Nb2Br5Cl3 (space group Cm) | PBE+D3(BJ) | crystallographic density D_x: 4.205 g cm⁻³ | mean NN distance: 2.484 Å | a-axis length: 12.15 Å | b-axis length: 6.955 Å | cell parameter along the c axis: 8.618 Å | angle between the a and c axes of the conventional cell: 131.4 degrees
MgO, slab model of the (110) surface, thickness ≈ 8 Å | HSE06@PBE | calculated band-gap energy: 4.5 eV
(1 1 0)-oriented B2 PdCu surface, 18.8 Å thick film | DFT-LDA | work function: 5.5 eV
trigonal Cd₂HgSeTe₂ (space group P3m1), As-for-Te substitution (As_Te) (next to 3 Cd and 1 Hg), dopant: As, 12.5% | r²SCAN | a-axis length: 4.492 Å | cell parameter along the c axis: 11.13 Å | ⟨d_NN⟩ (dopant site, 4-fold coordination): 2.577 Å | relative change in mean atomic volume: -2.251 %
La5YO9 (space group P3m1) | GGA-PBE | a-axis length: 3.898 Å | cell parameter along the c axis: 18.39 Å
ZnWO4 (space group P2/c), (001) surface, 7.5 Å film | GGA-PBE | electron affinity: 4.8 eV
(1 1 1)-oriented antifluorite Li₂O surface, 13.2 Å thick film | rigid-ion Morse (force field) | surface energy γ: 0.7 J/m^2
(0 0 1)-oriented tetragonal ScZr₂C₃ surface (space group I4/mmm), 20.8 Å thick film | GGA-PBEsol (remark: doubtful: it includes the strain energy of another functional's geometry) | surface energy γ: 1.9 J/m^2
(0 0 1)-oriented tetragonal AgCu surface (space group P4/nmm), 7.2 Å thick film | r²SCAN | mean NN distance: 2.583 Å | film thickness (nucleus to nucleus): 5.082 Å | shortest interatomic distance d_min: 2.488 Å
Mo2S3Se (space group C2/m), sheet, 1 layer | HSE06@PBE (remark: doubtful) | valence band maximum below the vacuum level: 5.7 eV
(0 1 0)-oriented orthorhombic TiSi surface (space group Cmmm), 6.3 Å thick film | GGA-PBE | density of states within about 0.2 eV of the Fermi energy: 0.748 states/eV per atom
AlBN₂, slab model of the (112̄0) surface, ~7 Å thick ({110} of the parent cubic lattice), outermost Al replaced by Sc | HSE03 | electron affinity: 1.4 eV
cubic Al (space group Fm3̄m), substitutional In (In_Al), dopant: In, 3.7% | rev-vdW-DF2 | density of states within about 0.4 eV of the Fermi energy: 0.422 states/eV per atom
NbS₂, 2D sheet | GGA-PBE | work function: 6.0 eV
Ba2LaTaO6 (space group R-3), neutral Li interstitial, 30-atom cell, from the pure elements | GGA-PBE (remark: doubtful: it includes the strain energy of another functional's geometry) | defect formation enthalpy ΔH_f: 2.1 eV
TaNbAsP (space group Imm2) | GGA-PBE | density of states within about 0.4 eV of the Fermi energy: 0.238 states/eV per atom